crystal, system, theory, remark, result
gaseous Zn(OH)(Me-amd)⁺, "doublet, cation of: (N,N'-dimethylacetamidinato)(hydroxo)zinc", ωB97X-D3(BJ), -, vibrational zero-point energy 3.894 eV
clean Ge(001)-2×1 with +1.5% in-plane biaxial strain, "reaction BH3(g) → BH2* + H* (dissociative adsorption) at the two atoms of one dimer (bare Ge and bare Ge), 2.64 nm² cell", HSE06-D3(BJ)//r2SCAN+rVV10, r2SCAN+rVV10 missed its lab check on barriers, activation barrier relative to the adsorbed state 0.15 eV; ETS relative to separated reactants -1.32 eV
adatom on Co(0001), "reaction Co(PF3)* → Co(PF3)(g) at the added Co atom (originally bonded to 3 Co), 1.31 nm² cell", r2SCAN+rVV10, not checked against measurements; a state may be metastable; another spin state is close in energy, ΔE_des of the etch product 4.12 eV
homonuclear pair of neutral rhodium atoms in isolation, "lowest electronic state found, spin-unrestricted", scalar-relativistic Hartree-Fock, unlike r2SCAN's, excess of α over β electrons at an interatomic distance of 0.45 Å 4; excess of α over β electrons at an interatomic distance of 0.5 Å 8; excess of α over β electrons at an interatomic distance of 0.6 Å 4; excess of α over β electrons at an interatomic distance of 0.7 Å 4; excess of α over β electrons at an interatomic distance of 0.9 Å 4; excess of α over β electrons at an interatomic distance of 1 Å 4